First-principles data

Q: What does r²SCAN shifted to the HSE06 gap give for rhombohedral Ca2PbTeO6 (R3)?
A: The long-wavelength refractive index is 1.99, the ε_∞ is 3.97, the real refractive index (589 nm) is 2.05, the static electronic birefringence is 0.033, the birefringence Δn at 589 nm is 0.029 and the ν_d is 22.